Simulation summary

Task: estimate the r2SCAN, harmonic result for TlCu3S2 (P63/mmc) (element: Tl).
Answer: RMS displacement of Tl along one axis at 298 K (r2SCAN) 0.229 Å

Task: estimate the DFT (PBE) result for GeO2 (germanium oxide) (P1, #1).
Answer: net magnetic moment μ 0.00 Bohr magnetons per atom